According to MACE-MPA-0 (machine-learned potential), Al8Mn4Ta [I4/mmm, no. 139] has a minimum optical phonon frequency ω_min at the Γ point (imaginary modes negative) of 54.86 cm⁻¹.
According to DFT-PBE, PtCoGeSi [Pm, no. 6] (same cell size and shape as PdPtGeSi) has a density of states within about 0.2 eV of the Fermi energy of 0.396 states/eV per atom and a highest spin moment of any atom of 0.038 μ_B.
According to mBJ, Ga4PAs2Sb [Pm, no. 6] has a m_e* of 0.08 m₀.
According to WC, ZrTi2SnO8 [Imm2] has a m_e* of 0.67 m₀.
According to DFT-PBEsol, rock-salt RbH [Fm-3m, no. 225] has a static relative permittivity of 8.
At the DFT-PBEsol level, ordered Hf0.4Zr0.6S2 [I4/mmm, no. 139] shows an E_f of -1.3 eV per atom.
According to WC, NbGaC2 [P63mc, no. 186] (+3% equibiaxial strain in (11-20)) has a cell volume per atom of 14 A^3/atom.
At the PET-OMat-S (machine-learned potential) level, HfWO4 [Cmmm, no. 65] (pressure: 8 GPa) (remark: doubtful: it relaxed to a cell whose proportions differ from the given one's by over 8%) shows a cell volume per atom of 12 A^3/atom.
According to DFT-PBE, GaAl2N3 [Cm] (+1% biaxial strain in the (001) plane) has a m_e* of 0.25 m₀.
At the DFT-PBE level, Al3Cu [P4/mmm, no. 123] shows a transverse elastic wave velocity in the polycrystal of 3.500 km/s and a Debye temperature derived from elastic moduli of 469.8 K.
At the DFT-PBEsol level, ZrHfSr2O6 [P4/m, no. 83] shows a K_0 of 160 GPa.
According to DFT-PBE, LuYLa2O6 [P3m1, no. 156] (under uniaxial strain of +1% in the [0001] direction) has a cell volume per atom of 15 A^3/atom.
According to SevenNet-0 (machine-learned potential), CuNiRh [P3m1, no. 156] has a shear modulus (VRH average) of 63.43 GPa, an isotropic Young's modulus in the Voigt–Reuss–Hill (VRH) scheme of 171.7 GPa, an elastic constant C11 of 310.3 GPa, an elastic constant C12 of 159.7 GPa, an elastic constant C13 of 125.3 GPa and an elastic constant C33 of 319.9 GPa.
At the MACE-MPA-0 (machine-learned potential) level, ordered Ge0.3Si0.7 [R3m, no. 160] shows an elastic constant C44 of 40.65 GPa, a ν_H of 0.261, an empirical-model Hv of 7.077 GPa, a longitudinal acoustic velocity (polycrystalline average) of 6.690 km/s, a transverse elastic wave velocity in the polycrystal of 3.803 km/s and a Debye temperature derived from elastic moduli of 454.5 K.
At the vdW-DF level, BiYLi2S4 [C2/m, no. 12] shows a cell volume per atom of 22 A^3/atom.
According to PET-MAD-S 1.6+D3(BJ) (machine-learned potential), In8Te2Se3S3 [Pm, no. 6] has a minimum optical phonon frequency ω_min at the Γ point (imaginary modes negative) of 17.67 cm⁻¹.